Simulation summary

* UAg2Na2S4 (space group No. 12): DFT (r2SCAN) VBM offset between the two spin channels 1.02 eV, CBM offset between the two spin channels 0.61 eV